First-principles data

Mg3Rh5Si6 (Pmmn) / DFT (r2SCAN) / unscreened free-electron (Drude) plasma energy: 3.71 eV / lowest bare plasma energy over all polarisations: 1.36 eV / energy of the lowest-lying plasmon: 19.60 eV / localized surface plasmon resonance quality factor −ε$_1$/ε$_2$ at 633 nm: 0.20 / α$_s$ (opaque sample): 42 % / fraction of daylight transmitted by a 10-nm-thick film: 31 %
lutetium molybdenum selenide (LuMo$_6$Se$_8$) (#148) / DFT (r2SCAN) / absorption cross section per unit volume of a small sphere in water from 400 to 700 nm: 7.0 μm²/μm³ / absorption cross section per unit volume of a small sphere in water from 700 to 1350 nm: 1.3 μm²/μm³